Computed values

At the MACE-MPA-0 (machine-learned potential) level, Mg3FeTe4 (P-4m2) (+3.6% biaxial strain in the (110) plane, other dimensions held) shows an energy relative to the unstrained cell of 22.04 meV/atom and a mean in-plane stress, positive in tension of 2.787 GPa.
According to DFT-PBEsol, As1 Nb3 (Pm-3n, no. 223) (+2.25% shear strain between [001] and [110]) has an energy relative to the unstrained cell of 2.361 meV/atom and a shear stress of 2.015 GPa.
According to revPBE+D3(BJ), Ge1 N8 Sn5 (Pm, no. 6) (+3% biaxial strain in the (001) plane) (remark: doubtful: it includes the strain energy of another functional's geometry) has an energy relative to the unstrained cell of 22.21 meV/atom.
At the rigid-ion Morse (force field) level, cubic perovskite STO (+2% uniaxial strain along [110], other dimensions held) shows an energy relative to the unstrained cell of 4.554 meV/atom and a uniaxial stress, positive in tension of 5.911 GPa.